Simulation summary

amorphous Si3N4 film surface with NH2 and NH site densities of 4.3 and 4.3 nm⁻², respectively, reaction [C5H7O2]* + RuCpEt(CO)2 → [C5H7O2]Ru(C5H5)Et(CO)* + CO (RuCpEt(CO)2 = dicarbonyl(cyclopentadienyl)(ethyl)ruthenium) at a full inhibitor layer of acetylacetone (enol) (bound by Hacac + NH2* → C5H7O2* + NH3; 3.4 per nm²), less one molecule per cell,, slab cell with a surface area of 1.16 nm² by ωB97M-V//r2SCAN+rVV10 (remark: not checked against measurements; an unconfirmed saddle; its edge-sharing tetrahedra may be unusually reactive; one patch of a glass that a learned potential made; the slab has a lower form) => energy of the transition state with respect to the separated reactants 1.37 eV, transition-state energy relative to the adsorbed state 2.30 eV
amorphous SiO2 with 4.1 OH per nm², reaction O-[C3H9Si]* + ZrCl4 → O-ZrCl3* + [C3H9Si]Cl at a full inhibitor layer of (dimethylamino)trimethylsilane (bound by SiMe3(NMe2) + H* → SiC3H9* + C2H7N; 2.8 per nm²), less one molecule per cell,, 1.45 nm² cell by rev-vdW-DF2//r2SCAN+rVV10 (remark: not checked against measurements; one patch of a glass that a learned potential made; the slab has a lower form) => energy of the transition state with respect to the separated reactants 0.95 eV, transition-state energy relative to the adsorbed state 1.66 eV, reaction energy before product desorption, relative to the separated reactants -0.45 eV, reaction energy from the separated reactants to the separated products -0.09 eV
bare W(110) slab, reaction [C8H20NSi]* + HfCp(NMe2)3 → NMe2* + [C8H20NSi]Hf(C5H5)(NMe2)2* (HfCp(NMe2)3 = (cyclopentadienyl)tris(dimethylamido)hafnium) at a full inhibitor layer of butyl(dimethylamino)dimethylsilane (bound by SiMe2(nBu)(NMe2) → SiC8H20N* + ½ H2; 2.0 per nm²), slab cell with a surface area of 1.48 nm² by optB88-vdW//r2SCAN+rVV10 (remark: not checked against measurements; a structure isn't fully relaxed; from a constrained structure, not a true saddle) => energy of the transition state with respect to the separated reactants 3.70 eV, transition-state energy relative to the adsorbed state 4.92 eV
non-crystalline Zn2SiO4, reaction Zn-O + H2O → Zn-OH + H-O of one molecule with one Zn-O bond, at one 2.09 Å bond picked for a low product, with the attacked Zn bonded to 4 O, and the leaving O to 1 Si and 2 Zn at angles of 97° and 137° to the bond by r2SCAN+rVV10 (remark: barely checked against measurements; a learned potential made the glass; probably about 0.2 eV too low, to judge by coupled cluster on molecules; the search is unsure in glasses with a metal; a higher saddle may lie on the way) => TS energy (relative to the isolated molecule and bare glass) -0.39 eV, barrier to reaction from the molecule's energetically most favourable state beside the bond 0.72 eV